First-principles data

formula & space group & system & theory & remark & result \\
\hline
Cu & Fm$\bar{3}$m & pair of substitutional Co and F atoms on the Cu sublattice, 108-site supercell, 4.05 Å apart, on lattice sites 3.57 Å apart, sharing no host neighbours & RPBE on rescaled r2SCAN geometries & the same calculation in r2SCAN missed its lab check on indium's pairs in Cu and Ag & E$_b$ (positive if bound) -0.023 eV \\
glassy InGaZnO$_4$ & - & reaction Zn-O + NH3 → Zn-NH2 + H-O of one molecule with one Zn-O bond, at one 1.97 Å bond picked as typical, with the attacked Zn bonded to 5 O, and the leaving O to 1 Ga, 1 Zn and 1 In at angles of 99° and 126° to the bond & transition-state theory on r2SCAN+rVV10 & not checked against measurements; a learned potential made the glass; other bonds change too; includes the molecule's move from another atom, where it may react more easily; the attacked bond doesn't fully break; no tunnelling or back reaction & lg A at 25 °C (prefactor A in s⁻¹, incl. ZPVE contribution) 14.3; lg A at 400 °C (prefactor A in s⁻¹, incl. ZPVE contribution) 13.7; lg A at 900 °C (prefactor A in s⁻¹, incl. ZPVE contribution) 13.5 \\